Calculated properties

crystal	space group	system	theory	remark	result
K<sub>3</sub>RbCl<sub>8</sub>F<sub>4</sub>	I4/mmm	-	PBEsol	doubtful	hole mass (harmonic mean over directions) 2.142 m_e
Rb<sub>2</sub>AlGaS<sub>4</sub>	C2	-	r2SCAN	doubtful: this method may have relaxed the cell to another structure than the given one	hole mass (harmonic mean over directions) 2.633 m_e
Sn<sub>2</sub>GeSi<sub>5</sub>	P1	-	MS1	-	hole mass (harmonic mean over directions) 0.185 m_e
Zn<sub>4</sub>Sn<sub>3</sub>SiP<sub>8</sub>	C2	ε<sub>biax</sub> = +2.4% in the (001) plane, all other strains zero	PBEsol	-	hole mass (harmonic mean over directions) 0.159 m_e; energy relative to the unstrained cell 13.22 meV/atom; mean in-plane stress, positive in tension 4.025 GPa
RbKCu2C4	P-4m2	at 2 GPa	r2SCAN	doubtful	hole mass (harmonic mean over directions) 4.247 m_e
Rb2CaMgSb2	P-4m2	-	vdW-DF3-opt2	doubtful	hole mass (harmonic mean over directions) 0.835 m_e
BeCd<sub>2</sub>SSe<sub>2</sub>	Cm	-	TASK	-	hole mass (harmonic mean over directions) 0.445 m_e
SnSiO4	P4122	-	r2SCAN	doubtful	hole mass (harmonic mean over directions) 2.985 m_e
NaScAg<sub>2</sub>Cl<sub>6</sub>	R3	at 1.5 GPa	PBEsol	doubtful: two programs disagree under PBEsol	hole mass (harmonic mean over directions) 2.231 m_e
CH<sub>4</sub>N<sub>2</sub>Se	P-42<sub>1</sub>m	-	r2SCAN	-	hole mass (harmonic mean over directions) 2.220 m_e
B<sub>2</sub>S<sub>2</sub>O<sub>9</sub>	C2	+1.5% biaxial strain parallel to (001)	r2SCAN+rVV10	-	hole mass (harmonic mean over directions) 2.729 m_e
TiMo<sub>2</sub>S<sub>8</sub>	P-3m1	fixed ZrMo<sub>2</sub>S<sub>8</sub> cell	LDA	doubtful: the gap is so narrow that the bands may be inverted	hole mass (harmonic mean over directions) 0.791 m_e
Zn<sub>2</sub>Cd<sub>2</sub>S<sub>2</sub>SeTe	Aem2	-	GAM	doubtful	hole mass (harmonic mean over directions) 0.539 m_e
Ga3Al2P4As	R3m	+1.5% biaxial strain in the (0001) plane	TPSS	-	hole mass (harmonic mean over directions) 0.236 m_e; energy relative to the unstrained cell 5.212 meV/atom; mean in-plane stress, positive in tension 2.576 GPa
Y2CuAgSe4	Pm	-	r2SCAN	-	hole mass (harmonic mean over directions) 0.559 m_e
AgBaCoH<sub>6</sub>	F-43m	-	r2SCAN-L	doubtful	hole mass (harmonic mean over directions) 4.894 m_e
chalcopyrite silver aluminum sulfide	-	under +1.5% shear between [110] and [001]	PBEsol	-	hole mass (harmonic mean over directions) 0.695 m_e; energy relative to the unstrained cell 0.373 meV/atom; shear stress 0.380 GPa
Ge<sub>2</sub>TeS<sub>3</sub>	C2	+0.5% uniaxial strain parallel to [010]	r2SCAN	doubtful	hole mass (harmonic mean over directions) 1.412 m_e
Sr2BiTaO6	Fm-3m	-	PBEsol	-	hole mass (harmonic mean over directions) 0.344 m_e
C4H6N4O3S2	P-1	-1.5% biaxial strain in the (100) plane, other dimensions held	LDA	doubtful	hole mass (harmonic mean over directions) 5.166 m_e
hexagonal lanthanum oxide	-	under +4.5% shear between [1-100] and [0001]	TASK	doubtful	hole mass (harmonic mean over directions) 1.621 m_e
Cd2ZnSe2Te	P3m1	-	WC	-	hole mass (harmonic mean over directions) 0.165 m_e
OsIn<sub>3</sub>	P4<sub>2</sub>/mnm	-	r2SCAN+rVV10	-	hole mass (harmonic mean over directions) 0.612 m_e
C<sub>8</sub>H<sub>8</sub>ClNO<sub>6</sub>	P-1	-	rVV10	doubtful	hole mass (harmonic mean over directions) 8.511 m_e